Computed values

Calculations on Cu<sub>2</sub>CdSnTe<sub>3</sub>Se (Cm, monoclinic) with HSE06+SOC yield a undoped Seebeck coefficient (best conducting, 300 K) of -240 μV/K, a undoped Seebeck coefficient (best conducting, 600 K) of -197 μV/K, a undoped Seebeck coefficient (best conducting, 900 K) of -147 μV/K, a undoped Seebeck coefficient (second, 300 K) of -346 μV/K, a undoped Seebeck coefficient (second, 600 K) of -174 μV/K and a undoped Seebeck coefficient (second, 900 K) of -109 μV/K.
With r2SCAN+SOC, we obtain for Sb<sub>4</sub>Se<sub>3</sub>S<sub>3</sub> (Pmc2<sub>1</sub>, orthorhombic) (remark: The undoped crystal's own electrons and holes change the coefficient by 10 μV/K or more up to 10¹⁸ per cm³ at 900 K, and the second set's often at heavier doping and lower temperature too. Those values hang on the gap, and on giving electrons and holes the same relaxation time. r2SCAN usually makes a gap too narrow. HSE06 gives these bands a gap of 1.40 eV) a undoped Seebeck coefficient (600 K) of -536 μV/K and a undoped Seebeck coefficient (900 K) of -376 μV/K.
Calculations on Hf<sub>3</sub>PN<sub>6</sub> (Cmc2<sub>1</sub>, orthorhombic) with HSE06+SOC yield a undoped Seebeck coefficient (c, 300 K) of 1 μV/K, a undoped Seebeck coefficient (c, 600 K) of 6 μV/K and a undoped Seebeck coefficient (c, 900 K) of 9 μV/K.
With HSE06+SOC, we obtain for chalcopyrite BeSnAs<sub>2</sub> a undoped Seebeck coefficient (a, 600 K) of -230 μV/K, a undoped Seebeck coefficient (a, 900 K) of -160 μV/K, a undoped Seebeck coefficient (c, 600 K) of 750 μV/K and a undoped Seebeck coefficient (c, 900 K) of 470 μV/K.
With r2SCAN+SOC, we obtain for MgZnSn2As4 (I-4) (remark: The undoped crystal's own electrons and holes change the coefficient by 10 μV/K or more up to 10¹⁹ per cm³ at 900 K, and the second set's often at heavier doping and lower temperature too. Those values hang on the gap, and on giving electrons and holes the same relaxation time. r2SCAN usually makes a gap too narrow. HSE06 gives these bands a gap of 0.93 eV) a undoped Seebeck coefficient (300 K) of -749 μV/K, a undoped Seebeck coefficient (600 K) of -355 μV/K and a undoped Seebeck coefficient (900 K) of -229 μV/K.
Calculations on Bi<sub>3</sub>In<sub>5</sub>S<sub>12</sub> (C2/m, monoclinic) with HSE06+SOC yield a undoped Seebeck coefficient (900 K) of -656 μV/K.
Calculations on Pt<sub>5</sub>AlP (P4/mmm, tetragonal) with r2SCAN+SOC (remark: The undoped crystal's own electrons and holes change the coefficient by 10 μV/K or more up to 10²⁰ per cm³ at 300 K, up to 10²¹ at 600 K and up to 10²¹ at 900 K, and the second set's often at heavier doping and lower temperature too. Those values, of which some even have their sign reversed, hang on the overlap, and on giving electrons and holes the same relaxation time. r2SCAN can close a real gap. HSE06 gives these bands no gap) yield a undoped Seebeck coefficient (300 K) of -2 μV/K, a undoped Seebeck coefficient (600 K) of -2 μV/K and a undoped Seebeck coefficient (900 K) of -4 μV/K.
Calculations on SrAgScS<sub>3</sub> (P2<sub>1</sub>/m, monoclinic) with HSE06+SOC yield a undoped Seebeck coefficient (900 K) of -281 μV/K.